First-principles data

compound; case; method; shortest bond length from Y to the ligand's phosphoryl O [Å]; longest yttrium–phosphoryl O bond length [Å]; minimum Y–O(H2O) bond distance [Å]; longest Y–water bond distance [Å]
Y(C2H4O7P2)(H2O)4⁻ (aq); "capped trigonal prismatic, singlet, ligand bound by 3 phosphoryl O, protonated at alcohol O; ligand, in any protonation state: 1-hydroxyethane-1,1-diphosphonate"; B3LYP-D4/C-PCM with no outer waters; 2.226; 2.337; 2.388; 2.419